Calculated properties

PBEsol+DMFT run on TiMnRhCo (space group No. 216), (110) facet, slab thickness = 4.2 Å finished: largest lasting moment of a d shell in the paramagnet = 3.775 μB, largest instantaneous moment of a d shell = 3.893 μB
r²SCAN run on HCrO₂ (space group No. 9), neutral vacant hydrogen site, 32-atom simulation cell finished: net spin moment of the cell = 1 μB, largest spin moment on one atom = 2.535 μB
LDA run on rhabdophane-type lanthanum phosphate, neutral copper interstitial, 36-atom simulation cell finished: net spin moment of the cell = 1 μB, largest spin moment on one atom = 0.710 μB
GGA-PBEsol run on YSc₅InN₇ (space group No. 160), neutral vacant scandium site (site 4 of 5), 42-atom supercell, referenced to the pure elements (remark: doubtful) finished: formation energy = 9.73 eV